Simulation summary

PBEsol gives K2ThF6 [P-62m, no. 189] a static dielectric constant of 9.0.

PBEsol predicts that TaSbO5 [Pm] (-1.5% biaxial strain in the (001) plane) has a static dielectric constant of 19.2.